r2SCAN+rVV10 gives amorphous Hf54Si33Al13 oxide (remark: a learned potential made the glass) a ⟨Z*⟩ of Al of 2.89 e, a ⟨Z*⟩ of Hf of 4.66 e, a ⟨Z*⟩ of O of -2.08 e and a ⟨Z*⟩ of Si of 3.43 e.

r2SCAN+rVV10 predicts that glassy Te0.65As0.28Se0.07 (remark: a learned potential made the glass) has a ⟨Z*⟩ of As of 1.13 e, a ⟨Z*⟩ of Se of -1.49 e and a ⟨Z*⟩ of Te of -0.27 e.